Simulation summary

| crystal | system | method | remark | energy difference from the polar Pca2_1 film, E − E_film(Pca2_1) [meV per formula unit] |
|---|---|---|---|---|
| antipolar orthorhombic (Pbca) Hf0.5Zr0.5O2 with Y on 6.25% of the cation sites and compensating vacancies on 1.56% of the O sites | clamped to the polar phase's (001) plane at -3% biaxial strain, in its own lowest orientation, one quasi-random Hf15Zr15Y2O63 cell | PBEsol | not checked against measurements | -79.8 |